An iridium-for-cobalt substitution in CoPt3 (I4/mmm) (substituted fraction x = 1/8) was studied in MACE-MPA-0 (machine-learned potential), where its energy of substitution equals 0.47 eV. Within r²SCAN, a gold-for-silicon substitution in HP3-silicon disulfide (substituted fraction x = 1/8) is found to have a unit-cell parameter a of 5.757 Å, a unit-cell parameter c of 8.271 Å, a mean distance between the dopant and its 4 nearest neighbours of 2.352 Å and a volumetric strain based on volume per atom of 2.511 %. Within HSE, the (11-20) face of lutetium(III) telluride (R-3) (14.6 Å thin film) is found to have a surface energy of 0.54 J/m². Within optB88-vdW, a tantalum-for-hafnium substitution (next to 4 C and 2 N) in Hf2NbCN2 (I4mm) (substituted fraction x = 1/10) is found to have a density of electronic states g(E) within roughly 0.4 eV on either side of the Fermi level of 0.312 states/eV per atom.